Calculated properties

4H-SiC (P63mc), Nb on C's site, on the 2a site with 4 Si neighbours at a mean 1.89 Å, in the growth that favours it most, with chemical potentials relative to the elements of -1.08 eV for Nb and -0.33 eV for C; r2SCAN with HSE06 band edges + a polaron self-interaction correction (remark: not converged with the cell's size; not checked against measurements); energy of formation for net charge 0 with the electron chemical potential at the VBM: 9.71 eV
rutile magnesium fluoride, Hf dopant on a Mg site (Hf_Mg), best-case growth conditions for incorporation, μ_Hf = 0 eV and μ_Mg = -1.28 eV with the elemental standard states as zero; r2SCAN with HSE06 band edges (remark: not checked against measurements); energy of formation for net charge +1 with the electron chemical potential at the VBM: -4.54 eV; energy of formation for net charge 0 with the electron chemical potential at the VBM: 3.84 eV; energy of formation for net charge -1 with the electron chemical potential at the VBM: 12.81 eV; energy of formation for net charge -2 with the electron chemical potential at the VBM: 22.94 eV
ordered In0.75Al0.25As (P-43m, No. 215), Sb dopant on an Al site (Sb_Al), ordered alloy, under the most favorable growth conditions for the defect, Δμ_Sb = -0.02 eV and Δμ_Al = -1.22 eV relative to the elemental phases; r2SCAN+rVV10 with HSE06 band edges (remark: not checked against measurements); energy of formation for net charge +2 with the electron chemical potential at the VBM: -0.06 eV; energy of formation for net charge +1 with the electron chemical potential at the VBM: 0.52 eV; energy of formation for net charge 0 with the electron chemical potential at the VBM: 1.50 eV; energy of formation for net charge -1 with the electron chemical potential at the VBM: 3.23 eV; defect formation enthalpy with the Fermi energy at midgap: 0.97 eV
ordered Hf0.5Zr0.5O2 (P-1, No. 2), S dopant on an O site (S_O), at the 2i position of the ordered alloy, a site surrounded by 1 Hf, 2 Zr and 1 O atoms at 2.20 Å on average, under growth where the defect forms most readily, with S and O chemical potentials of -0.11 and -2.95 eV relative to their elemental values; r2SCAN with HSE06 band edges (remark: not checked against measurements); energy of formation for net charge +3 with the electron chemical potential at the VBM: -2.76 eV; energy of formation for net charge +2 with the electron chemical potential at the VBM: -1.73 eV; energy of formation for net charge +1 with the electron chemical potential at the VBM: 0.63 eV; energy of formation for net charge 0 with the electron chemical potential at the VBM: 2.23 eV; defect formation enthalpy with the Fermi energy at midgap: 2.23 eV
monoclinic HfO2 (P21/c), N on O's site, on the 4e site with 3 Hf + 1 O neighbours at a mean 2.19 Å, with the pure elements as reservoirs; hybrid DFT (HSE06) (remark: an unsure finite-size correction; not checked against measurements); energy of formation for net charge +5 with the electron chemical potential at the VBM: -0.65 eV
β-gallium oxide, Na dopant on a Ga site (Na_Ga), Wyckoff position 4i, 6-fold coordinated by O at 1.99 Å on average, chemical potentials chosen to minimize the formation energy, μ_Na = -2.47 eV and μ_Ga = -3.57 eV referenced to the elements; r2SCAN with HSE06 band edges (remark: not checked against measurements); energy of formation for net charge 0 with the electron chemical potential at the VBM: 5.44 eV; energy of formation for net charge -2 with the electron chemical potential at the VBM: 7.36 eV; defect formation enthalpy with the Fermi energy at midgap: 3.16 eV
indium gallium zinc oxide (R3m, No. 160), Y dopant on a Ga site (Y_Ga), best-case growth conditions for incorporation, μ_Y = -8.16 eV and μ_Ga = -3.76 eV with the elemental standard states as zero; r2SCAN with HSE06 band edges (remark: not checked against measurements); energy of formation for net charge 0 with the electron chemical potential at the VBM: 1.21 eV; defect formation enthalpy with the Fermi energy at midgap: 1.21 eV
2H-tungsten disulfide (P6_3/mmc, No. 194), Cl at an interstitial site (Cl_i), best-case growth conditions for incorporation, μ_Cl = -1.2 eV with the elemental standard state as zero; r2SCAN+rVV10 with HSE06 band edges (remark: a lower state may be missing; not converged with the cell's size; not checked against measurements); energy of formation for net charge +1 with the electron chemical potential at the VBM: 3.71 eV; energy of formation for net charge -1 with the electron chemical potential at the VBM: 4.52 eV; defect formation enthalpy with the Fermi energy at midgap: 3.73 eV
alpha-silicon nitride, Er dopant on a Si site (Er_Si), substituting at Wyckoff site 6c with 4 N around it at a mean 1.74 Å, best-case growth environment for doping, Er at -3.09 eV and Si at -1.6 eV versus their elemental reservoirs; r2SCAN with HSE06 band edges (remark: not converged with the cell's size; an unsure finite-size correction; the guest's 4f shell is frozen; not checked against measurements); energy of formation for net charge +3 with the electron chemical potential at the VBM: 3.77 eV
zinc-blende Ge0.5Si0.5 (F-43m, No. 216), Ar at an interstitial site (Ar_i), best-case growth conditions for incorporation, μ_Ar = 0 eV with the elemental standard state as zero; r2SCAN with HSE06 band edges (remark: a lower state may be missing; not checked against measurements); energy of formation for net charge 0 with the electron chemical potential at the VBM: 5.88 eV; defect formation enthalpy with the Fermi energy at midgap: 5.88 eV
alpha-Al2O3 (R-3c), In on Al's site, in the growth that favours it most, with chemical potentials relative to the elements of -2.98 eV for In and -6.62 eV for Al; r2SCAN with HSE06 band edges (remark: not checked against measurements); energy of formation for net charge 0 with the electron chemical potential at the VBM: 1.43 eV; energy of formation for net charge -1 with the electron chemical potential at the VBM: 8.95 eV; energy of formation for net charge -2 with the electron chemical potential at the VBM: 16.47 eV; defect formation enthalpy with the Fermi energy at midgap: 1.43 eV
monoclinic zirconia, Na at an interstitial site (Na_i), best-case growth conditions for incorporation, μ_Na = -0.1 eV with the elemental standard state as zero; r2SCAN with HSE06 band edges + a polaron self-interaction correction (remark: a lower state may be missing; not checked against measurements); energy of formation for net charge 0 with the electron chemical potential at the VBM: 2.86 eV
GeAsSe (Pnna, No. 52), P dopant on a Se site (P_Se), best-case growth conditions for incorporation, μ_P = 0 eV and μ_Se = -0.5 eV with the elemental standard states as zero; r2SCAN+rVV10 with HSE06 band edges (remark: not checked against measurements); energy of formation for net charge +1 with the electron chemical potential at the VBM: 0.50 eV; energy of formation for net charge 0 with the electron chemical potential at the VBM: 1.09 eV; energy of formation for net charge -1 with the electron chemical potential at the VBM: 2.16 eV; defect formation enthalpy with the Fermi energy at midgap: 1.03 eV
zinc-blende indium phosphide (F-43m, No. 216), Li dopant on an In site (Li_In), best-case growth conditions for incorporation, μ_Li = -1.12 eV and μ_In = -0.57 eV with the elemental standard states as zero; r2SCAN+rVV10 with HSE06 band edges + a hydrogenic model with r2SCAN's band mass (remark: not checked against measurements); energy of formation for net charge 0 with the electron chemical potential at the VBM: 2.96 eV; energy of formation for net charge -1 with the electron chemical potential at the VBM: 3.00 eV